Simulation summary

NiAl [#166], Ge dopant on an Al site (Ge_Al), 1-in-16 replacement | PET-OMAD-S (machine-learned potential) | energy of substitution 0.34 eV
TiO2 [Pnma], Nb substituting for Ti, 1 in 8 | DFT-PBEsol | energy of substitution 1.69 eV
YAl₂ [#227], Lu dopant on an Y site (Lu_Y), 1-in-8 replacement | AM05 | energy of substitution 0.18 eV
K₂RbCl₃ [#139], Br dopant on a Cl site (Br_Cl) (next to 2 K and 4 Rb), 1-in-15 replacement | DFT-PBEsol | energy of substitution 0.34 eV
WMoO₆ [#103], vanadium dopant on a Mo site, 1-in-4 replacement | DFT-PBEsol | energy of substitution 1.03 eV
HfTiSi₄ [#22], Mo dopant on a Hf site (Mo_Hf), 1-in-6 replacement | DFT (r2SCAN) (remark: doubtful: it includes the strain energy of another functional's geometry) | energy of substitution 0.00 eV
Ba₃Si₄ [#136], La dopant on a Ba site (La_Ba) (site 2 of 3), 1-in-12 replacement | DFT (r2SCAN) | energy of substitution -0.52 eV
TiAgZn₃P₄ [#215], Te dopant on a P site (Te_P), 1-in-16 replacement | DFT (r2SCAN) | energy of substitution -0.93 eV
ThPdSn [F-43m], Zr substituting for Th, 1 in 8 | DFT-PBEsol | energy of substitution 0.48 eV
α-Mg3Bi2 [P-3m1], Ag substituting for Mg (6-fold site), 1 in 18 | DFT (LDA) (remark: doubtful: it includes the strain energy of another functional's geometry) | energy of substitution 1.52 eV
HfPtS₂Te₂ [#6], Se dopant on a S site (Se_S) (next to 1 Hf and 2 Pt), 1-in-8 replacement | optB88-vdW (remark: doubtful: it includes the strain energy of another functional's geometry) | energy of substitution 0.31 eV
In2GaPAs2 [P3m1], Pb substituting for In (next to 3 As and 1 P), 1 in 8 | PET-OMat-S (machine-learned potential) | energy of substitution 1.00 eV
orthorhombic WTe₂, I dopant on a Te site (I_Te) (site 3 of 4), 1-in-16 replacement | optB86b-vdW (remark: doubtful: it includes the strain energy of another functional's geometry) | energy of substitution 0.18 eV
rutile GeO2 [P42/mnm], Ga substituting for Ge, 1 in 8 | MACE-MPA-0+D3(BJ) (machine-learned potential) | energy of substitution 0.70 eV
SnGe3SSe3 [Pm], Br substituting for Se (next to 2 Ge and 1 Sn), 1 in 12 | r²SCAN+rVV10 (remark: doubtful: it includes the strain energy of another functional's geometry) | energy of substitution 0.46 eV
In₂Al₂P₃Sb [#6], As dopant on a P site (As_P) (site 2 of 3), 1-in-12 replacement | DFT (r2SCAN) (remark: doubtful: it includes the strain energy of another functional's geometry) | energy of substitution 0.03 eV
ZrSSe [#156], I dopant on a Se site (I_Se), 1-in-9 replacement | r²SCAN+D3(BJ)-ATM | energy of substitution 0.31 eV
SnC [#186], B dopant on a C site (B_C) (site 2 of 3), 1-in-24 replacement | DFT-PBE (remark: doubtful: it includes the strain energy of another functional's geometry) | energy of substitution 0.03 eV
α-CdIn₂Se₄, Ga dopant on a Cd site (Ga_Cd), 1-in-4 replacement | rSCAN (remark: doubtful: it includes the strain energy of another functional's geometry) | energy of substitution 0.90 eV
Sn2S3Te [Ima2], Ti substituting for Sn (next to 4 S and 2 Te), 1 in 8 | PET-OMat-S (machine-learned potential) | energy of substitution -2.22 eV
chalcopyrite LiGaTe₂, Al dopant on a Ga site (Al_Ga), 1-in-10 replacement | DFT (LDA) (remark: doubtful: it includes the strain energy of another functional's geometry) | energy of substitution -0.40 eV
Ga2Al3As5 [Cm], Si substituting for Ga (site 2 of 2), 1 in 6 | rVV10 (remark: doubtful: it includes the strain energy of another functional's geometry) | energy of substitution 1.42 eV
Cu2FeSnS4 [Fmm2], Sb substituting for Sn, 1 in 4 | DFT-PBEsol | energy of substitution 0.90 eV
Al₂CS [#160], N dopant on a C site (N_C), -3.6% biaxial strain in the (0001) plane (indexed on the ordered cell), 1 in 7 | DFT-PBE | energy of substitution -1.85 eV
HfNbAlC [#164], Sc dopant on a Hf site (Sc_Hf), 1-in-8 replacement | DFT-PBEsol | energy of substitution 0.46 eV
HgZn₅S₃Se₃ [#156], Al dopant on a Zn site (Al_Zn) (site 1 of 5), 1-in-15 replacement | DFT (LDA) (remark: doubtful: it includes the strain energy of another functional's geometry) | energy of substitution 0.53 eV
TiSiC₂ [#156], In dopant on a Si site (In_Si) (site 2 of 3), 1-in-9 replacement | DFT-PBEsol | energy of substitution 3.32 eV
Nb2CP [P63/mmc], B substituting for C, 1 in 8 | DFT-PBEsol | energy of substitution -0.19 eV
La₂O₃ [#191], F dopant on an O site (F_O), 1-in-18 replacement | DFT (LDA) (remark: doubtful: it includes the strain energy of another functional's geometry) | energy of substitution -0.45 eV
Nb₂WMoS₈ [#25], In dopant on a Nb site (In_Nb) (site 2 of 2), 1-in-4 replacement | DFT (LDA) (remark: doubtful: it includes the strain energy of another functional's geometry) | energy of substitution 4.65 eV
Ge3N4 [P31c], O substituting for N (site 4 of 4), 1 in 16 | SevenNet-l3i5+D3(BJ) (machine-learned potential) | energy of substitution -1.33 eV
Zr₃C₂N [#162], S dopant on a C site (S_C) (site 1 of 3), 1-in-12 replacement | DFT (r2SCAN) | energy of substitution -1.12 eV